Simulation summary

(010)-oriented 180° domain boundary in polar orthorhombic Hf0.911Si0.089O2, space group Pca2_1, with the tetragonal pattern reversed and the polar layers in register, which is locally Pbca, one random arrangement of 168 sites
functional: HSE06 on r²SCAN+rVV10 geometries
remark: not checked against measurements
wall energy: 40 mJ/m²

(100)-oriented 180° domain boundary in polar orthorhombic Hf0.5Zr0.5O2, space group Pca2_1, with the tetragonal pattern kept and the polar layers shifted by half a cell, cations ordered in planes that alternate along c
functional: DFT (r2SCAN)
remark: not checked against measurements; the functionals may have ended in unlike forms of the wall
wall energy: 374.8 mJ/m²

180° domain wall on the (10-10) plane in wurtzite CuBr, the zigzag inversion boundary IDB*
functional: DFT (r2SCAN)
remark: not checked against measurements; the functionals may have ended in unlike forms of the wall
wall energy: 2.2 mJ/m²

(110)-oriented 180° domain boundary in polar orthorhombic Zr0.75Hf0.25O2, space group Pca2_1, with the tetragonal pattern kept and the polar layers shifted by half a cell, cations ordered with one Hf in each 12-atom cell
functional: HSE06 on r²SCAN+rVV10 geometries
remark: not checked against measurements; the cell's two walls differ
wall energy: 322.3 mJ/m²
energy barrier for collective wall migration by one step (O remains in its cation tetrahedron): 17.7 mJ/m²

180° domain wall on the (11-20) plane in wurtzite AgI, the armchair inversion boundary, at -3% biaxial strain across the polar axis
functional: DFT (r2SCAN)
remark: not checked against measurements; the functionals may have ended in unlike forms of the wall; a lower form on the path isn't counted
wall energy: 8.2 mJ/m²

(010)-oriented 180° domain boundary in polar orthorhombic HfO2, space group Pca2_1, with the tetragonal pattern reversed and the polar layers in register, which is locally Pbca, strained across the polar axis by +3% along a and 0% along b
functional: HSE06 on r²SCAN+rVV10 geometries
remark: not checked against measurements
wall energy: 36.7 mJ/m²

(010)-oriented 180° domain boundary in polar orthorhombic ZrO2, space group Pca2_1, with the tetragonal pattern reversed and the polar layers in register, which is locally Pbca, at +1% biaxial strain across the polar axis
functional: LDA on r²SCAN+rVV10 geometries
remark: not checked against measurements
wall energy: -11.4 mJ/m²

180° domain wall on the (10-10) plane in wurtzite CuI, the zigzag inversion boundary IDB*
functional: RPA@r²SCAN on r²SCAN+rVV10 geometries
remark: not checked against measurements; the functionals may have ended in unlike forms of the wall; a lower form on the path isn't counted; in a short cell, with convergence untested
wall energy: 57 mJ/m²